Computed values

formula & space group & system & method & D(E) averaged from about 0.4 eV below to about 0.4 eV above E_F [states/eV per atom] \\
\hline
HfTaNb2C4 & P4mm & - & PBEsol & 0.312 \\
PtPBr & P3m1 & C_{P} defect, 1 of 9 replaced & r²SCAN+D3(BJ) & 0.185 \\
Mg2PdAg & P4/mmm & - & PBE & 0.350 \\
BaLaCuBO5 & P4bm & Ag_{Cu} defect, 1 of 4 replaced & PBE & 0.088 \\
MoAl5 & P6_322 & neutral V_{Mo} defect, 48-atom simulation cell & r²SCAN & 0.223 \\
Pd5CdAs & P4/mmm & Si_{As} defect, 1 of 4 replaced & r²SCAN & 0.370 \\
BaSrLa2Cu2B2O10 & P4 & - & PBE & 0.102 \\
Pt2Ge & P31m & - & WC & 0.228 \\